{"formula": "CsKC4N6", "sg": "C2/c", "xc": "DFT-r2SCAN", "hole mass (at 2° from c) [m_e]": 36}
{"formula": "LiAgI2", "sg": "P3m1", "xc": "r2SCAN+rVV10", "hole mass (in the ab plane) [m_e]": 0.85, "hole mass (along c) [m_e]": 5.9}
{"formula": "NpPdNiO₆", "sg": "No. 163", "xc": "r2SCAN+U", "hole mass (in the ab plane) [m_e]": 14, "hole mass (along c) [m_e]": 6.9}
{"formula": "Cs3RbCd2Ge2", "sg": "Pm", "xc": "DFT-r2SCAN", "hole mass (at 14° from [10−1]) [m_e]": 0.86, "hole mass (along b) [m_e]": 2.1, "hole mass (at 12° from [101]) [m_e]": 2.8}
{"formula": "ZrCuLiS₃", "sg": "No. 11", "xc": "DFT-r2SCAN", "hole mass (along b) [m_e]": 0.36, "hole mass (at 15° from c) [m_e]": 1.8, "hole mass (at 15° from the normal to the bc plane) [m_e]": 4.8}
{"formula": "CdCaRb₂As₂", "sg": "No. 115", "xc": "r2SCAN+rVV10", "hole mass (in the ab plane) [m_e]": 0.80, "hole mass (along c) [m_e]": 6.0}
{"formula": "Ti₇LiRb₃O₁₆", "sg": "No. 1", "xc": "DFT-r2SCAN", "hole mass (at 5° from [1−10]) [m_e]": 0.68, "hole mass (at 5° from [110]) [m_e]": 1.0}
{"formula": "KVO₈I₂", "sg": "No. 14", "xc": "DFT-r2SCAN", "hole mass (along b) [m_e]": 9.0}